Computed values

1. amorphous SiO<sub>2</sub> (densified), reaction Si-O + NH3 → Si-NH2 + H-O of one molecule with one Si-O bond, a single typical 1.62 Å bond between the attacked Si (bound to 4 O) and the leaving O (bound to 2 Si, bond angle 137°): rev-vdW-DF2 on r2SCAN+rVV10 geometries (remark: barely checked against measurements; the glass is a bond-switching model; probably about 0.2 eV too low, to judge by coupled cluster on molecules; the attacked bond doesn't fully break) transition-state energy relative to the gas-phase molecule and pristine glass 2.31 eV